Calculated properties

At the r2SCAN meta-GGA level, CaNiIr2Ga4 (R-3m) shows a mean Bader effective charge QB of Ca of 1.40 e, a mean Bader effective charge QB of Ni of -0.06 e, a mean Bader effective charge QB of Ir of -1.38 e and a mean Bader effective charge QB of Ga of 0.35 e.